ordered SnS0.5Se1.25Te0.25 (P3m1, trigonal); rev-vdW-DF2; volume per atom 26.1 Å^3/atom
strontium lanthanum silver selenide (SrLaAgSe3) (C2/m, monoclinic), -1.5% equibiaxial strain in (010); r2SCAN; volume per atom 27.6 Å^3/atom
Sc-Au-Zn compound Sc3Au2Zn4 (C2/m, monoclinic); PBEsol; volume per atom 17.1 Å^3/atom
sodium tin telluride (NaSnTe2) (I4/mcm, tetragonal); SevenNet-l3i5 (machine-learned potential); ΔHf -0.47 eV per atom